Computed values

RPBE on r²SCAN geometries run on BN, lattice B atom given an initial recoil energy, hexagonal BN structure, bonded to 3 N, 192-atom cell at 0 K, at r2SCAN+rVV10's lattice, kicked about 3° off [0001], 88° from pointing at a bonded neighbour, on a line that passes 0.2 Å from the N atom 3.2 Å ahead, one trajectory after a recoil of 39.1 eV (remark: not checked against measurements) finished: stored defect energy after relaxation = 8.89 eV